With DFT (r2SCAN), we obtain for amorphous Co91Ta5Zr4 (remark: a learned potential made the glass; some cells are partly ordered) a constant-volume specific heat (harmonic approximation, 500 K) of 0.366 J/g·K and a constant-volume specific heat (harmonic approximation, 600 K) of 0.369 J/g·K. Calculations on amorphous Zr90La10 oxide with r²SCAN+rVV10 (remark: a learned potential made the glass) yield a constant-volume specific heat (harmonic approximation, 500 K) of 0.521 J/g·K and a constant-volume specific heat (harmonic approximation, 600 K) of 0.537 J/g·K.